Calculated properties

r2SCAN+rVV10 predicts that the band of the torsion of CH3 bonded to N (one mode per cell) at the reacting site after the step Hf(NEtMe)4 → Hf(NEtMe)3* + NEtMe* on bare α-quartz SiO2(0001), closed by siloxane bridges (supercell cross-section 1.4 nm²) (remark: such values missed their lab check in r2SCAN+rVV10; the product may have lower forms; less sure, as it couples to atoms that were held) has a harmonic wavenumber of 427 cm-1.
PBEsol at r2SCAN's lattice gives Si on Al's site next to interstitial H in alpha-Al2O3 (R-3c) (charge 0, C1 symmetry, local vibrational mode: the 3rd highest of 3, a bend or wag of H across its bond to Si) (remark: the structure may be metastable in r2SCAN) a harmonic wavenumber of 1137 cm-1.
r2SCAN+rVV10 predicts that the band of the antisymmetric C-H stretch of CH3 bonded to N (the 3rd highest in wavenumber of 3 such; 4 modes per cell) at the reacting site after the step N-H* + HfCp(NMe2)3 → N-Hf(C5H5)(NMe2)2* + HNMe2 on β-Si3N4(0001) with 6.0 NH2 and 6.0 NH per nm² (1.5 nm² cell) (remark: such values missed their lab check in r2SCAN+rVV10; the product may have lower forms) has a harmonic wavenumber (intensity-weighted mean) of 2961 cm-1, an anharmonic wavenumber (Morse estimate) of 2829 cm-1 and a harmonic wavenumber with D in place of H of 2189 cm-1.
PBEsol at r2SCAN's lattice gives a Si_Hf-Sn_Hf pair in monoclinic hafnium oxide (P2_1/c, No. 14) (charge -2, C1 symmetry, local vibrational mode: the 3rd highest of 3) (remark: its lab check passed, but had no case like this; the structure may be metastable in r2SCAN; may lie within the host's longitudinal optical band) a harmonic wavenumber of 811 cm-1.
r2SCAN gives an As_Si-C_Si pair in diamond cubic silicon (Fd-3m, No. 227) (charge -1, C3v symmetry, local vibrational mode: the only one, 2-fold degenerate) a harmonic wavenumber of 783 cm-1, a harmonic wavenumber (64-site cell, one k-point) of 800 cm-1 and a harmonic wavenumber (¹³C in place of ¹²C at the defect's C) of 758 cm-1.